* Li2BaGeO4 (I-42m, no. 121), (100) slab, slab thickness = 5.4 Å: HISS+SOC valence band maximum below the vacuum level 7.09 eV
* Ca2Pd3AuSi4 (P-4m2), Cu substituting for Au, 1 in 4: r²SCAN density of states N(E) averaged over approximately EF ± 0.4 eV 0.444 states/eV per atom
* LaGa2Al2 (I4/mmm, no. 139): r²SCAN density of states N(E) averaged over approximately EF ± 0.4 eV 0.415 states/eV per atom
* InGaNAs (Pmc21, no. 26), O_N center, substituted fraction x = 1/8: MACE-MPA-0+D3(BJ) (machine-learned potential) ΔE_sub -2.54 eV